Simulation summary

PBE0-D3(BJ)//ωB97X-D3(BJ) run on the product complex of the gas-phase protolysis Sb(N(CH3)2)3 + N2H4 → Sb(N(CH3)2)2(NH2NH) + HN(CH3)2, singlet (remark: not checked against measurements) finished: enthalpy at 298 K relative to the separated reactants = -26.5 kJ/mol